- Co4AgAl5 (space group P4/mmm), (110) surface, 4.0 Å film: r2SCAN meta-GGA surface energy per unit area 2.18 J/m²
- ordered Cd<sub>0.75</sub>Zn<sub>0.25</sub>S<sub>0.25</sub>Te<sub>0.75</sub>(11-20) (space group R3m, no. 160), 4.4 Å film: MACE-MPA-0 (machine-learned potential) surface energy per unit area 0.14 J/m²
- Sm2O3 (space group P-3m1), (0001) surface, 17.3 Å film: PET-OMat-S (machine-learned potential) surface energy per unit area 0.76 J/m²
- ZnBeTe<sub>2</sub>(010) (space group Cm, no. 8), 6.2 Å film: r2SCAN+SOC (remark: doubtful: it includes the strain energy of another functional's geometry) surface energy per unit area 0.38 J/m²
- PtIn2 (space group Fm-3m), (311) surface, 7.7 Å film: HSE06 hybrid DFT (remark: doubtful: it includes the strain energy of another functional's geometry) surface energy per unit area 1.17 J/m²
- Al<sub>2</sub>Ti<sub>2</sub>Hf(100) (space group P4/mbm, no. 127), 11.1 Å film: r2SCAN+SOC (remark: doubtful: it includes the strain energy of another functional's geometry) surface energy per unit area 2.13 J/m²
- La5AgIn4 (space group P4/mmm), (101) surface, 10.9 Å film: r2SCAN+SOC (remark: doubtful: it includes the strain energy of another functional's geometry) surface energy per unit area 1.07 J/m²
- NbRh (space group Pmma), (100) surface, 13.6 Å film: r2SCAN meta-GGA surface energy per unit area 2.25 J/m²
- ZnCa<sub>2</sub>O<sub>3</sub>(100) (space group Cmc2<sub>1</sub>, no. 36), 11.2 Å film: HSE06 hybrid DFT surface energy per unit area 0.83 J/m²
- BaHOBr (space group Pnma), (010) surface, 10.8 Å film: PBEsol+D3 (remark: doubtful: it includes the strain energy of another functional's geometry) surface energy per unit area 0.49 J/m²
- CsAuH3 (space group I4/mmm), (100) surface, 9.3 Å film: PET-MAD-S 1.6 (machine-learned potential) surface energy per unit area 0.21 J/m²
- Ni<sub>9</sub>Ti<sub>2</sub>Zr(0001) (space group R-3m, no. 166), 18.7 Å film: HSE06 hybrid DFT (remark: doubtful: it includes the strain energy of another functional's geometry) surface energy per unit area 2.31 J/m²
- MnAgAl2 (space group P4/mmm), (110) surface, 9.8 Å film: WC (remark: doubtful: it includes the strain energy of another functional's geometry) surface energy per unit area 1.67 J/m²
- Li<sub>2</sub>RbF<sub>3</sub>(100) (space group I4/mmm, no. 139), 9.6 Å film: DFT (PBEsol) surface energy per unit area 0.41 J/m²
- AuCuRb<sub>2</sub>Cl<sub>2</sub>Br<sub>4</sub>(100) (space group I4/mmm, no. 139), 14.8 Å film: PET-MAD-S 1.6 (machine-learned potential) surface energy per unit area 0.17 J/m²
- La2AgF8 (space group C2/m), (010) surface, 5.6 Å film: HISS (remark: doubtful: it includes the strain energy of another functional's geometry) surface energy per unit area 0.42 J/m²
- PtRh<sub>4</sub>Mg<sub>5</sub>(110) (space group P4/mmm, no. 123), 8.7 Å film: DFT (PBEsol) surface energy per unit area 1.69 J/m²
- ZrSi2 (space group Cmcm), (100) surface, 3.7 Å film: HSE06 hybrid DFT (remark: doubtful: it includes the strain energy of another functional's geometry) surface energy per unit area 2.10 J/m²
- VMo4 (space group C2/m), (010) surface, 8.7 Å film: r2SCAN meta-GGA surface energy per unit area 3.05 J/m²
- AlRh<sub>2</sub>Ta(100) (space group I4/mmm, no. 139), 8.1 Å film: mBEEF surface energy per unit area 2.45 J/m²
- Ca2IrPdZn (space group Imm2), (100) surface, 8.3 Å film: r2SCAN-L (remark: doubtful: it includes the strain energy of another functional's geometry) surface energy per unit area 1.07 J/m²
- Mo<sub>2</sub>Ta(110) (space group P4/mmm, no. 123), 9.0 Å film: vdW-DF3-opt1 (remark: doubtful: it includes the strain energy of another functional's geometry) surface energy per unit area 3.10 J/m²
- Hf<sub>2</sub>MgC(11-20) (space group R3m, no. 160), 9.8 Å film: r2SCAN meta-GGA surface energy per unit area 2.05 J/m²
- CuPdBaSi(11-20) (space group R3m, no. 160), 8.4 Å film: PET-OMat-S (machine-learned potential) surface energy per unit area 0.75 J/m²
- ScAgF4 (space group P21/c), (010) surface, 10.3 Å film: HISS (remark: doubtful: it includes the strain energy of another functional's geometry) surface energy per unit area 0.53 J/m²
- Pd3Zn2Al2 (space group R-3m), (10-11) surface, 10.8 Å film: MACE-MPA-0 (machine-learned potential) surface energy per unit area 1.27 J/m²
- Ni5Ga4Al (space group P4/mmm), (101) surface, 8.5 Å film: MACE-MPA-0 (machine-learned potential) surface energy per unit area 1.72 J/m²
- ordered Ta<sub>0.625</sub>Nb<sub>0.375</sub>(110) (space group P4/mmm, no. 123), 11.6 Å film: PET-OMAD-S (machine-learned potential) surface energy per unit area 2.33 J/m²
- CuPt<sub>3</sub>Mn(001) (space group Cmcm, no. 63), 3.9 Å film: r2SCAN+rVV10 (remark: not the ground state; doubtful: it includes the strain energy of another functional's geometry) surface energy per unit area 2.39 J/m²
- ZnV<sub>2</sub>N(11-20) (space group R-3m, no. 166), 7.1 Å film: r2SCAN meta-GGA surface energy per unit area 2.37 J/m²
- ZnO (space group Pnma), (100) surface, 14.2 Å film: HSE06 hybrid DFT surface energy per unit area 0.74 J/m²
- ordered Mg<sub>0.8</sub>Zn<sub>0.2</sub>Se(11-20) (space group R3m, no. 160), 4.1 Å film: HSE06 hybrid DFT surface energy per unit area 0.38 J/m²